- CsRbGeF4Br2 [I-4m2]: TM (remark: doubtful) hole mass (harmonic mean over directions) 3.324 m_e
- WSO2 [No. 65]: DFT-r2SCAN density 5.637 g/cm³, mean distance to the nearest neighbour 2.011 Å, lattice constant a 8.496 Å, lattice constant b 12.36 Å, lattice constant c 4.174 Å, mean distance from O to its 2 nearest neighbours 1.960 Å
- Zr2AuAg [Pmm2], on the lattice of Zr2AuZn: HSE12s+SOC calculated band gap 0.00 eV
- HfTaW2Si2 [No. 42]: HSE12s (remark: without LO-TO splitting) top optical phonon 468 cm-1